DFT results

crystal; space group; theory; heat of formation [eV/atom]
Ti2SnO4; No. 88; r²SCAN+U+rVV10; -2.50